First-principles data

Q: What does HSE06 give for Mg6Te5Se [C2/m] (+2.4% shear strain between [001] and [010]) (remark: doubtful)?
A: The electron band mass is 0.23 mₑ.

Task: estimate the mTASK result for CH6BF4N3 [R3m, #160] (at 3 GPa).
Answer: electron band mass 2.83 mₑ

Task: estimate the mBJ result for Sn2TiPbO6 [P4mm].
Answer: electron band mass 0.64 mₑ

Q: What does SG4 give for RbY2TlSe4 [P-6m2, #187] (-1% biaxial strain in the (11-20) plane) (remark: doubtful)?
A: The electron band mass is 0.62 mₑ.

Task: estimate the r2SCAN+D3(BJ) result for Kr [Im-3m, #229] (at 2 GPa).
Answer: electron band mass 0.40 mₑ
In experiments on Kr (solid, Fm-3m) at ambient pressure, the electron mass is 0.5 m_e (from Wannier series of methyl iodide impurity, impurity absorption spectra).

Task: estimate the PBEsol result for BaCuBiS3 [P21/m] (+1.5% uniaxial strain along [010], other dimensions held).
Answer: electron band mass 0.38 mₑ

Q: What does r2SCAN give for InAl4N5 [Imm2, #44]?
A: The electron band mass is 0.31 mₑ.

Q: What does LAK give for K2Au2HfTe4 [C222, #21] (remark: doubtful)?
A: The electron band mass is 0.37 mₑ.

Task: estimate the HSE06+D3 result for antimonselite (Sb2Se3) (+1.5% shear strain between [001] and [010]).
Answer: electron band mass 0.30 mₑ
Experiment gives unstrained Sb2Se3 (Pnma) an electron mass of 2.2 m_e.

Task: estimate the LDA result for Li2CdSiTe4 [I-42m, #121] (remark: doubtful).
Answer: electron band mass 0.15 mₑ

Q: What does LDA give for Cd3PbSeTe3 [P3m1, #156]?
A: The electron band mass is 0.29 mₑ.

Q: What does r2SCAN give for Si2CN4 [Aea2, #41]?
A: The electron band mass is 0.99 mₑ.

Q: What does GLLB-SC give for TiS3 [P21/m] (+3% shear strain between [010] and [001])?
A: The electron band mass is 0.77 mₑ.

Task: estimate the PBEsol result for MgIn2Se2Te2 [C2] (-2.4% biaxial strain in the (001) plane).
Answer: electron band mass 0.13 mₑ

Task: estimate the PBEsol result for K2CdSnI6 [R3, #146] (+2% biaxial strain in the (0001) plane, other dimensions held).
Answer: electron band mass 0.35 mₑ

Q: What does r2SCAN give for orthorhombic BaSi2 [Pnma, #62] (-1.5% biaxial strain in the (010) plane) (remark: doubtful)?
A: The electron band mass is 0.39 mₑ.

Task: estimate the LDA result for C16H10ZnN4O2 [P-1, #2] (+2.4% uniaxial strain along [100]) (remark: doubtful).
Answer: electron band mass 4.18 mₑ

Q: What does PBEsol give for Ga2AlB2P5 [R3m, #160]?
A: The electron band mass is 0.42 mₑ.

Task: estimate the r2SCAN result for Li2SiS2Se [Imm2, #44].
Answer: electron band mass 0.38 mₑ

Q: What does PBEsol give for CsLiGeF6 [P312, #149]?
A: The electron band mass is 0.68 mₑ.

Task: estimate the HSE06 result for La5AgS8 [I-4, #82].
Answer: electron band mass 0.70 mₑ

Q: What does r2SCAN give for Na2CdCl4 [C2/m, #12]?
A: The electron band mass is 0.43 mₑ.

Q: What does HISS give for C18H10Cl2 [P-1, #2] (at 3 GPa) (remark: doubtful)?
A: The electron band mass is 3.36 mₑ.

Task: estimate the r2SCAN result for Au3Cu3P2S8 [P1, #1].
Answer: electron band mass 0.85 mₑ